Calculated properties

Al4TeSeS2 (space group P3m1), +1% uniaxial strain along [11-20]; MACE-MPA-0+D3(BJ) (machine-learned potential); energy relative to the unstrained cell 0.404 meV/atom; uniaxial stress, positive in tension 0.510 GPa
carbon (C), 2D sheet, strained +1.2% along both in-plane axes; PET-OMat-S (machine-learned potential); energy relative to the unstrained cell 9.451 meV/atom; mean in-plane stress, positive in tension 4.664 N/m
ZrTiO4 (space group I-4m2), +1.2% uniaxial strain along [110]; DFT-PBEsol; energy relative to the unstrained cell 0.747 meV/atom; uniaxial stress, positive in tension 1.632 GPa
MoW3S7Te, 2D sheet, strained -2.4% along both in-plane axes; PET-OMat-S (machine-learned potential); energy relative to the unstrained cell 16.49 meV/atom; mean in-plane stress, positive in tension -3.878 N/m
cubic TiZrBa2O6 (space group No. 225), uniaxial [001] strain of +2%; DFT (LDA); energy relative to the unstrained cell 4.371 meV/atom; uniaxial stress, positive in tension 5.441 GPa
trigonal Bi5SbSe6 (space group No. 156), [1-100], [0001] shear strain component = +6.75%; PBE+D3(BJ); energy relative to the unstrained cell 14.61 meV/atom; shear stress 2.452 GPa
Ba2TiVS6 (space group P-3m1), +2% biaxial strain in the (0001) plane, other dimensions held; SevenNet-0 (machine-learned potential); energy relative to the unstrained cell 4.742 meV/atom; mean in-plane stress, positive in tension 1.577 GPa
α-tungstia (space group No. 129), -1% (110) biaxial strain; SevenNet-l3i5 (machine-learned potential); energy relative to the unstrained cell 4.681 meV/atom; mean in-plane stress, positive in tension -5.391 GPa
Heusler MnCo2Si, [110], [001] shear strain component = +4.5%; PET-OMat-S (machine-learned potential); energy relative to the unstrained cell 10.25 meV/atom; shear stress 6.520 GPa
Ti2ZrSnO8 (space group I-4), -2.4% uniaxial strain along [001]; DFT-PBEsol; energy relative to the unstrained cell 4.717 meV/atom; uniaxial stress, positive in tension -5.679 GPa
lisitsynite (KBSi2O6), uniaxial [001] strain of +1.5%; PET-OMat-S+D3(BJ) (machine-learned potential); energy relative to the unstrained cell 1.202 meV/atom; uniaxial stress, positive in tension 2.101 GPa
trigonal potassium tellurate(IV) (K2TeO3) (space group No. 147), -4.5% (0001) biaxial strain; DFT-PBEsol; energy relative to the unstrained cell 20.48 meV/atom; mean in-plane stress, positive in tension -3.653 GPa
monoclinic ordered Cd0.75Zn0.25Se (space group No. 8), +1% (010) biaxial strain; SevenNet-0 (machine-learned potential); energy relative to the unstrained cell 1.170 meV/atom; mean in-plane stress, positive in tension 0.670 GPa
Pb2ZrHfO6 (space group Pmm2), +1.6% uniaxial strain along [001], other dimensions held; DFT-PBE; energy relative to the unstrained cell 1.383 meV/atom; uniaxial stress, positive in tension 2.123 GPa
B3N2P (space group Imm2), +4.5% shear strain between [001] and [100]; DFT-PBE; energy relative to the unstrained cell 13.10 meV/atom; shear stress 11.94 GPa
trigonal AlGaCu2O4 (space group No. 164), (0001) in-plane biaxial strain of -3%, no out-of-plane cell relaxation; DFT-PBEsol; energy relative to the unstrained cell 22.99 meV/atom; mean in-plane stress, positive in tension -12.13 GPa
rhombohedral ordered InSe0.5S0.5 (space group No. 160), [1-100], [0001] shear strain component = +1.12%; DFT (LDA); energy relative to the unstrained cell 0.160 meV/atom; shear stress 0.171 GPa
monoclinic In2Ga2AsSb3 (space group No. 6), -2% (100) biaxial strain; DFT-PBEsol; energy relative to the unstrained cell 8.903 meV/atom; mean in-plane stress, positive in tension -2.242 GPa
orthorhombic Fe5Mn3 (space group No. 35), [100], [001] shear strain component = +6.75%; MEAM (force field); energy relative to the unstrained cell 15.01 meV/atom; shear stress 5.956 GPa
molybdic anhydride (MoO3), 2D sheet, +1% in-plane uniaxial strain perpendicular to the shortest lattice vector; DFT-PBE; energy relative to the unstrained cell 0.313 meV/atom
rhombohedral VTi6C2N5 (space group No. 160), +1.5% (0001) biaxial strain; GFN1-xTB (tight binding); energy relative to the unstrained cell 6.174 meV/atom; mean in-plane stress, positive in tension 6.708 GPa
ZrSi2O6 (space group C222), -3% uniaxial strain along [010], other dimensions held; rigid-ion Morse (force field); energy relative to the unstrained cell 6.345 meV/atom; uniaxial stress, positive in tension -3.667 GPa
orthorhombic disilicon dinitride oxide (Si2N2O) (space group No. 36), +2% (100) biaxial strain; DFT-r2SCAN; energy relative to the unstrained cell 8.700 meV/atom; mean in-plane stress, positive in tension 6.101 GPa
tetragonal SnPb2Se2Te (space group No. 107), uniaxial [100] strain of -1.5%; DFT-PBE; energy relative to the unstrained cell 1.114 meV/atom; uniaxial stress, positive in tension -0.748 GPa